Simulation summary

formula, symmetry, system, functional, remark, result
tetragonal Fe₃AlSi₂, No. 123, -, DFT-PBEsol, -, density of states within about 0.4 eV of the Fermi energy 0.655 states/eV per atom
orthorhombic Ba₂Sr₃Pd, No. 71, -, LDA (VWN), -, density of states within about 0.4 eV of the Fermi energy 1.061 states/eV per atom
orthorhombic Sc₆AsPS₄, No. 47, 1:1 superlattice, DFT (LDA), -, density of states within about 0.4 eV of the Fermi energy 0.451 states/eV per atom
cubic YGa₂, No. 227, -, MS0, -, density of states within about 0.4 eV of the Fermi energy 0.424 states/eV per atom
rhombohedral NbWS₄, No. 166, 1:1 superlattice, mTASK, -, density of states within about 0.4 eV of the Fermi energy 0.387 states/eV per atom
Cr4AlGa, P4/mmm, 1 + 1 superlattice, DFT-PBEsol, doubtful, density of states within about 0.4 eV of the Fermi energy 0.631 states/eV per atom; spin polarisation near the Fermi level 4.40 %; shear modulus (VRH average) 113.4 GPa; highest spin magnetic moment among all atomic sites 0.905 Bohr magnetons; Hill-averaged Poisson ratio 0.244; isotropic aggregate VP 6.966 km/s
trigonal Mo₃MnIn₂C₂, No. 156, -, DFT-r2SCAN, -, density of states within about 0.4 eV of the Fermi energy 0.540 states/eV per atom; spin polarisation near the Fermi level -19.21 %; highest spin magnetic moment among all atomic sites 2.497 Bohr magnetons
monoclinic CrTi₂HfC₂N₂, No. 8, 2:2 superlattice, DFT-r2SCAN, -, density of states within about 0.4 eV of the Fermi energy 0.211 states/eV per atom; spin polarisation near the Fermi level -28.17 %; highest spin magnetic moment among all atomic sites 2.436 Bohr magnetons
monoclinic YSiGe, No. 13, 2:2 superlattice, DFT-HSE06, -, density of states within about 0.4 eV of the Fermi energy 0.303 states/eV per atom
trigonal TiMoS₂Te₂, No. 156, -, r2SCAN+rVV10, -, density of states within about 0.4 eV of the Fermi energy 0.360 states/eV per atom
tetragonal Sc₂Ag₂Cu₂InGa, No. 115, 1:1 superlattice, DFT (LDA), -, density of states within about 0.4 eV of the Fermi energy 0.365 states/eV per atom
Zn2SeS, P4/mmm, 3 + 3 superlattice, DFT (LDA), -, density of states within about 0.4 eV of the Fermi energy 0.260 states/eV per atom
cubic Sr₂Rh, No. 225, -, DFT-HSE06, -, density of states within about 0.4 eV of the Fermi energy 0.631 states/eV per atom
tetragonal ditantalum silicide (Ta₂Si), No. 140, -, rMS-RPBEl, -, density of states within about 0.4 eV of the Fermi energy 0.576 states/eV per atom
TaCr2, Fd-3m, -, DFT-r2SCAN, -, density of states within about 0.4 eV of the Fermi energy 0.955 states/eV per atom
Nb2Al3Pt3, Pmmn, 2 + 2 superlattice, DFT-r2SCAN, -, density of states within about 0.4 eV of the Fermi energy 0.607 states/eV per atom
rhombohedral Ta₂NbW₃, No. 166, -, DFT-HSE06, -, density of states within about 0.4 eV of the Fermi energy 0.435 states/eV per atom
La2Rh2Pd2BiSbAs2, P4mm, 1 + 1 superlattice, vdW-DF-C09, -, density of states within about 0.4 eV of the Fermi energy 0.453 states/eV per atom
hexagonal BaCo₃Pb₂, No. 191, -, DFT-PBEsol, -, density of states within about 0.4 eV of the Fermi energy 1.331 states/eV per atom; shear modulus (VRH average) 48.19 GPa; Young's modulus (Voigt–Reuss–Hill average) 122.7 GPa; stiffness matrix element C11 141.5 GPa; stiffness matrix element C12 48.24 GPa; stiffness matrix element C13 67.09 GPa
tetragonal Ti₄Ir, No. 87, -, SG4, -, density of states within about 0.4 eV of the Fermi energy 1.256 states/eV per atom
YSc2Pd3, P4/mmm, -, DFT-PBEsol, -, density of states within about 0.4 eV of the Fermi energy 0.694 states/eV per atom
tetragonal NbMo₂Al, No. 123, -, DFT-PBEsol, -, density of states within about 0.4 eV of the Fermi energy 0.927 states/eV per atom; shear modulus (VRH average) 73.00 GPa; Young's modulus (Voigt–Reuss–Hill average) 196.1 GPa; stiffness matrix element C11 318.2 GPa; stiffness matrix element C12 130.4 GPa; stiffness matrix element C13 181.5 GPa
hexagonal gold (Au), No. 191, -, DFT (LDA), -, density of states within about 0.4 eV of the Fermi energy 0.271 states/eV per atom
BaGa3Al, I4mm, -, DFT-PBEsol, -, density of states within about 0.4 eV of the Fermi energy 0.288 states/eV per atom
hexagonal Fe₂MnPt, No. 187, -, DFT-r2SCAN, -, density of states within about 0.4 eV of the Fermi energy 0.710 states/eV per atom; spin polarisation near the Fermi level -54.44 %; highest spin magnetic moment among all atomic sites 3.612 Bohr magnetons
tetragonal Co₃Pt, No. 139, -, PBEsol+SOC, -, density of states within about 0.4 eV of the Fermi energy 1.185 states/eV per atom; highest spin magnetic moment among all atomic sites 1.678 Bohr magnetons; largest orbital moment magnitude on any atom 0.075 Bohr magnetons
orthorhombic CrV₂C, No. 63, -, AM05, -, density of states within about 0.4 eV of the Fermi energy 0.694 states/eV per atom
Co4ZrTiSi4, P4/mmm, 1 + 1 superlattice, DFT-PBEsol, -, density of states within about 0.4 eV of the Fermi energy 0.606 states/eV per atom
hexagonal PdPtTe₂, No. 187, 2:2 superlattice, rev-vdW-DF2, -, density of states within about 0.4 eV of the Fermi energy 0.546 states/eV per atom
hexagonal IrGe, No. 194, -, SOGGA, -, density of states within about 0.4 eV of the Fermi energy 0.361 states/eV per atom
trigonal CVMo, No. 156, 1:1 superlattice, DFT-r2SCAN, -, density of states within about 0.4 eV of the Fermi energy 0.478 states/eV per atom
Co2ZrSi2, I4/mmm, -, rSCAN, -, density of states within about 0.4 eV of the Fermi energy 0.510 states/eV per atom